{"formula": "tetragonal Ir9CrNb2", "sg": "P4/mmm", "case": "neutral Ir monovacancy (site 4 of 4), 48-atom cell", "xc": "r²SCAN", "density of states within about 0.4 eV of the Fermi level [states/eV per atom]": 0.641, "spin polarisation near the Fermi level [%]": 25.61, "net spin moment of the cell [μB]": 6.658, "largest spin moment on one atom [μB]": 2.692}
{"formula": "TaW2Mo", "sg": "P4mm", "case": "(110) surface, 4.5 Å film", "xc": "PBEsol", "work function [eV]": 4.60}
{"formula": "InAl7PAs7", "sg": "Cm", "case": "neutral H interstitial, 32-atom cell, from the pure elements", "xc": "PET-MAD-S 1.6+D3(BJ) (machine-learned potential)", "defect formation energy [eV]": 1.14}
{"formula": "monoclinic VZrSe4", "sg": "P2_1", "case": "neutral vanadium monovacancy, 24-atom cell", "xc": "HSE06", "density of states within about 0.4 eV of the Fermi level [states/eV per atom]": 0.272, "spin polarisation near the Fermi level [%]": 6.74, "net spin moment of the cell [μB]": 1.249, "largest spin moment on one atom [μB]": 1.643}